Simulation summary

crystal & system & functional & remark & result \\
\hline
Ga dangling bond with N_3 back-bonding and an added Cl, near the SiO₂/GaN interface on the polar faces & Ga-face GaN(0001)/SiO₂, interface no. 1, 0.6 Å on the GaN side & TASK & one site in one model; a lower structure may be missing; the passivant doesn't stay bonded at the defect; the defect moves or rebonds away from this site; the same calculation in HSE06 missed its lab check & Fermi level position above the GaN VBM where the stable charge state changes between 0 and -1 2.91 eV \\
O vacancy close to the GaN(0001)/Al₂O₃ interface & amorphous Al₂O₃ on GaN(000-1) (N face), interface no. 2, 1.1 Å from the interface into the Al₂O₃ & TASK & one site in one model; the defect moves or rebonds away from this site; the same calculation in HSE06 missed its lab check & Fermi level position above the GaN VBM where the stable charge state changes between +1 and 0 0.64 eV \\